According to HSE06, aluminum on the magnesium site in AgMg2InTe4 (I-42m) (remark: further charges may be stable) has a (0/+) defect level above the top of the valence band of 2.03 eV and a donor ionization energy (0/+) of 0.03 eV.